{"formula": "clean rutile TiO₂(110) slab", "case": "ordered monolayer of the amine C6H7N (R-NH2 → RNH2*, R = phenyl), surface density 5.23 molecules per nm², 2 in each cell", "xc": "optB88-vdW on rev-vdW-DF2 geometries", "remark": "not checked against measurements; sensitive to the slab's thickness; not every molecule is bonded to the surface", "energy change per molecule on reaction of the gas with the uncoated surface (negative if energy is released) [eV]": -1.31}
{"formula": "unfunctionalized TiC(100)", "case": "ordered monolayer of the carboxylic acid C9H18O2 (R-COOH → RCOO* + ½ H2, R = octyl), surface density 3.57 molecules per nm², 1 in each cell", "xc": "rev-vdW-DF2", "remark": "not checked against measurements", "energy change per molecule on reaction of the gas with the uncoated surface (negative if energy is released) [eV]": -1.63, "ΔE_rxn per unit area (vs uncoated surface + gas, negative if exothermic) [eV/nm²]": -5.8, "work function of the unfunctionalized surface [eV]": 4.68}
{"formula": "unfunctionalized RuAl(110)", "case": "ordered monolayer of the thiol C7H8S (R-SH → RS* + ½ H2, R = benzyl), surface density 3.99 molecules per nm², 2 in each cell", "xc": "BEEF-vdW on rev-vdW-DF2 geometries", "remark": "not checked against measurements; r2SCAN+rVV10's magnetism here may be an artefact", "energy change per molecule on reaction of the gas with the uncoated surface (negative if energy is released) [eV]": -2.08, "work function of the unfunctionalized surface [eV]": 4.91}
{"formula": "bare rutile SnO2(110)", "case": "ordered monolayer of the sulfonic acid C12H26O3S (R-SO3H → RSO3* + H*, R = dodecyl, H* on a surface anion), 3.11 molecules per nm², 2 per cell", "xc": "optB88-vdW on rev-vdW-DF2 geometries", "remark": "not checked against measurements; sensitive to the slab's thickness", "energy change per molecule on reaction of the gas with the uncoated surface (negative if energy is released) [eV]": -4.10}